Simulation summary

We ran r2SCAN+rVV10 on bismuth scandate (BiScO3) (space group R3c, No. 161) and found that its crystallographic density Dx is 7.41 g/cm3, its signed distance to the hull of all other phases (positive above) is 20 meV atom⁻¹ and its cohesion energy is 5.65 eV atom⁻¹. When RbKLaNbO5 (space group P4/nmm, No. 129) is calculated with r²SCAN, the magnetic moment per atom is 0.00 μB/atom. When Zr2Ir2Si (space group C2/c, No. 15) is calculated with GGA-PBE, the average volume per atom is 17.4 Å³ per atom. We ran HSE06 on ordered Hg0.5Cd0.5Te (space group R3m, No. 160) and found that its calculated Eg^dir is 0.59 eV.